Computed values

Calculations on the isolated neutral Rh–Pt diatomic system (putative electronic ground state) with scalar-relativistic r²SCAN yield an energy of the next electron configuration found above the lowest (0.4 Å apart) of 0.55 eV, an energy of the next electron configuration found above the lowest (0.45 Å apart) of 0.27 eV, an energy of the next electron configuration found above the lowest (0.5 Å apart) of 0.59 eV, an energy of the next electron configuration found above the lowest (0.6 Å apart) of 0.03 eV, an energy of the next electron configuration found above the lowest (0.7 Å apart) of 0.22 eV and an energy of the next electron configuration found above the lowest (0.8 Å apart) of 0.65 eV. With scalar-relativistic r²SCAN, we obtain for the isolated neutral P–Pd diatomic system (putative electronic ground state) an energy of the next electron configuration found above the lowest (0.25 Å apart) of 0.12 eV, an energy of the next electron configuration found above the lowest (0.3 Å apart) of 0.41 eV, an energy of the next electron configuration found above the lowest (0.35 Å apart) of 0.38 eV, an energy of the next electron configuration found above the lowest (0.4 Å apart) of 0.34 eV, an energy of the next electron configuration found above the lowest (0.45 Å apart) of 0.49 eV and an energy of the next electron configuration found above the lowest (0.8 Å apart) of 0.88 eV. Calculations on the isolated neutral Ne–Mn diatomic system (putative electronic ground state) with scalar-relativistic r²SCAN yield an energy of the next electron configuration found above the lowest (0.6 Å apart) of 0.76 eV, an energy of the next electron configuration found above the lowest (0.7 Å apart) of 0.68 eV, an energy of the next electron configuration found above the lowest (0.8 Å apart) of 0.35 eV, an energy of the next electron configuration found above the lowest (0.9 Å apart) of 0.09 eV, an energy of the next electron configuration found above the lowest (1 Å apart) of 0.94 eV and an energy of the next electron configuration found above the lowest (1.2 Å apart) of 0.94 eV. Calculations on the isolated neutral Fe–Te diatomic system (putative electronic ground state) with scalar-relativistic r²SCAN yield an energy of the next electron configuration found above the lowest (1.6 Å apart) of 0.18 eV, an energy of the next electron configuration found above the lowest (1.8 Å apart) of 0.21 eV, an energy of the next electron configuration found above the lowest (2 Å apart) of 0.13 eV and an energy of the next electron configuration found above the lowest (2.2 Å apart) of 0.07 eV. With scalar-relativistic r²SCAN, we obtain for the isolated neutral Zn–Ga diatomic system (putative electronic ground state) an energy of the next electron configuration found above the lowest (2.2 Å apart) of 0.92 eV and an energy of the next electron configuration found above the lowest (2.4 Å apart) of 0.64 eV. With scalar-relativistic r²SCAN, we obtain for the isolated neutral Ca–Rb diatomic system (putative electronic ground state) an energy of the next electron configuration found above the lowest (1.8 Å apart) of 0.12 eV, an energy of the next electron configuration found above the lowest (2 Å apart) of 0.21 eV, an energy of the next electron configuration found above the lowest (2.2 Å apart) of 0.41 eV, an energy of the next electron configuration found above the lowest (2.4 Å apart) of 0.48 eV, an energy of the next electron configuration found above the lowest (2.6 Å apart) of 0.47 eV and an energy of the next electron configuration found above the lowest (2.8 Å apart) of 0.39 eV. With scalar-relativistic r²SCAN, we obtain for an isolated pair of neutral Cr and Ga atoms (lowest electronic state found) an energy of the next electron configuration found above the lowest (0.5 Å apart) of 0.70 eV, an energy of the next electron configuration found above the lowest (0.6 Å apart) of 0.58 eV, an energy of the next electron configuration found above the lowest (0.7 Å apart) of 0.54 eV, an energy of the next electron configuration found above the lowest (0.8 Å apart) of 0.56 eV, an energy of the next electron configuration found above the lowest (0.9 Å apart) of 0.62 eV and an energy of the next electron configuration found above the lowest (1 Å apart) of 0.94 eV. With scalar-relativistic r²SCAN, we obtain for an isolated pair of neutral P and Zn atoms (lowest electronic state found) an energy of the next electron configuration found above the lowest (0.3 Å apart) of 0.85 eV, an energy of the next electron configuration found above the lowest (0.4 Å apart) of 0.59 eV, an energy of the next electron configuration found above the lowest (0.45 Å apart) of 0.20 eV, an energy of the next electron configuration found above the lowest (0.9 Å apart) of 0.66 eV, an energy of the next electron configuration found above the lowest (1 Å apart) of 0.14 eV and an energy of the next electron configuration found above the lowest (1.1 Å apart) of 0.30 eV. Calculations on the isolated neutral Cl–Ru diatomic system (putative electronic ground state) with scalar-relativistic r²SCAN yield an energy of the next electron configuration found above the lowest (1.8 Å apart) of 0.41 eV and an energy of the next electron configuration found above the lowest (2 Å apart) of 0.15 eV. With scalar-relativistic r²SCAN, we obtain for the isolated neutral As–Rb diatomic system (putative electronic ground state) an energy of the next electron configuration found above the lowest (2.8 Å apart) of 0.02 eV. Calculations on the isolated neutral He–Na diatomic system (putative electronic ground state) with scalar-relativistic r²SCAN yield an energy of the next electron configuration found above the lowest (0.05 Å apart) of 0.33 eV, an energy of the next electron configuration found above the lowest (0.07 Å apart) of 0.59 eV, an energy of the next electron configuration found above the lowest (0.1 Å apart) of 0.94 eV, an energy of the next electron configuration found above the lowest (0.3 Å apart) of 0.91 eV, an energy of the next electron configuration found above the lowest (0.35 Å apart) of 0.82 eV and an energy of the next electron configuration found above the lowest (0.4 Å apart) of 0.77 eV. Calculations on the isolated neutral Ti–Lu diatomic system (putative electronic ground state) with scalar-relativistic r²SCAN yield an energy of the next electron configuration found above the lowest (1.6 Å apart) of 0.11 eV, an energy of the next electron configuration found above the lowest (1.8 Å apart) of 0.04 eV, an energy of the next electron configuration found above the lowest (2 Å apart) of 0.05 eV and an energy of the next electron configuration found above the lowest (2.2 Å apart) of 0.32 eV. With scalar-relativistic r²SCAN, we obtain for the isolated neutral Cl–Ar diatomic system (putative electronic ground state) an energy of the next electron configuration found above the lowest (1.2 Å apart) of 0.99 eV, an energy of the next electron configuration found above the lowest (2.6 Å apart) of 0.61 eV, an energy of the next electron configuration found above the lowest (2.8 Å apart) of 0.35 eV and an energy of the next electron configuration found above the lowest (3 Å apart) of 0.19 eV. Calculations on the isolated neutral As–Au diatomic system (putative electronic ground state) with scalar-relativistic r²SCAN yield an energy of the next electron configuration found above the lowest (0.35 Å apart) of 0.03 eV, an energy of the next electron configuration found above the lowest (1 Å apart) of 0.73 eV, an energy of the next electron configuration found above the lowest (1.1 Å apart) of 0.82 eV, an energy of the next electron configuration found above the lowest (1.2 Å apart) of 1 eV, an energy of the next electron configuration found above the lowest (1.3 Å apart) of 0.99 eV and an energy of the next electron configuration found above the lowest (1.4 Å apart) of 0.98 eV. Calculations on an isolated pair of neutral Br and Y atoms (lowest electronic state found) with scalar-relativistic r²SCAN yield an energy of the next electron configuration found above the lowest (2.2 Å apart) of 0.24 eV. Calculations on the isolated neutral Zn–Sb diatomic system (putative electronic ground state) with scalar-relativistic r²SCAN yield an energy of the next electron configuration found above the lowest (0.35 Å apart) of 0.92 eV, an energy of the next electron configuration found above the lowest (0.5 Å apart) of 0.40 eV, an energy of the next electron configuration found above the lowest (1.1 Å apart) of 0.35 eV, an energy of the next electron configuration found above the lowest (1.2 Å apart) of 0.23 eV, an energy of the next electron configuration found above the lowest (1.3 Å apart) of 0.72 eV and an energy of the next electron configuration found above the lowest (2 Å apart) of 0.66 eV.